Computed values

r²SCAN + transition-state theory with r²SCAN vibrations predicts that Ru$_{2}$Si (Pnma, #62) (at stoichiometry) (remark: this method missed its lab check on diffusion in compounds; a lower path may exist) has a diffusion activation energy Q of Ru along [100] for net transport, not tracer diffusion, at 300 °C of 3.24 eV, a log₁₀(D$_{a}$ / cm² s⁻¹) for net Ru transport at 100 °C (non-tracer) of -44.7, a log₁₀(D$_{a}$ / cm² s⁻¹) for net Ru transport at 300 °C (non-tracer) of -29.4, a log₁₀(D$_{a}$ / cm² s⁻¹) for net Ru transport at 400 °C (non-tracer) of -25.2, an a-axis diffusion prefactor D$_{0}$ for net transport of ruthenium, not tracer of 0.1 cm²/s and an activation volume of the non-tracer, net-transport diffusivity of Ru in the [100] direction of 0.97 atomic volumes.